First-principles data

Q: What does r²SCAN+rVV10 give for layered hexagonal Al$_{0.67}$Sc$_{0.33}$N alloyed with La (2.08% of the cation sublattice), flat layers imposed (stress-free, one quasi-random Al31Sc16LaN48 cell)?
A: The volume per cation site is 22.24 Å³ and the c/a ratio is 1.249.

Q: What does r²SCAN+rVV10 give for layered hexagonal AlN alloyed with Sc (25% of the cation sublattice), flat layers imposed (clamped to the wurtzite phase's (0001) plane at +2% biaxial strain, one quasi-random Al36Sc12N48 cell)?
A: The volume per cation site is 20.44 Å³, the c/a ratio is 1.332 and the mean in-plane stress (positive if tensile) is -15.7 GPa.

Q: What does r²SCAN+rVV10 give for polar orthorhombic HfO$_{2}$ (space group Pca2₁) ((101) film at -2% biaxial strain, uniform polarization reversal through the tetragonal structure)?
A: The volume per cation site (at the transition state) is 32.81 Å³ and the calculated band gap (at the transition state) is 5.33 eV.

Q: What does r²SCAN+rVV10 give for t-phase HfO$_{2}$ (space group P42/nmc) with 12.5 cation% Ti (clamped to the polar phase's (111) plane at 0% biaxial strain, in its own lowest orientation, one quasi-random Hf28Ti4O64 cell) (remark: the tetragonal cell is distorted, and is tetragonal only on average)?
A: The volume per cation site is 33.07 Å³ and the mean in-plane stress (positive if tensile) is 0.2 GPa.